{"formula": "NaOsO3", "sg": "Pnma, No. 62", "xc": "r2SCANh", "formation energy from the elements [eV/atom]": -1.42}
{"formula": "CsBi4Te6", "sg": "C2/m, No. 12", "xc": "r2SCAN0", "formation energy from the elements [eV/atom]": -0.44}